First-principles data

* thiospinel FeIn₂S₄: r2SCAN principal EFG component Vzz at the S site 2.08 ×10²¹ V/m², asymmetry parameter of the electric field gradient at S 0.12, unsigned quadrupole coupling constant (QCC) of S 3.50 MHz, highest S NQR frequency 1.75 MHz
* KNa₁₁ (P6/mmm): r2SCAN principal EFG component Vzz at the K site 1.76 ×10²¹ V/m², asymmetry parameter of the electric field gradient at K 0.00, unsigned quadrupole coupling constant (QCC) of K 2.57 MHz, highest K NQR frequency 1.28 MHz